Calculations on a (11-20) slab of Li$_{2}$Na$_{2}$TeSe (R3m) (7.1 Å thick) with PBEsol+D3(BJ) yield a computed band gap E$_{g}$ of 2.21 eV.